Q: What does PET-OMat-S (machine-learned potential) give for Mg2Zn2S2SeTe (P1) (-3% biaxial strain in the (001) plane)?
A: The energy relative to the unstrained structure is 11.00 meV/atom and the average in-plane stress (σxx + σyy)/2 (tensile > 0) is -2.293 GPa.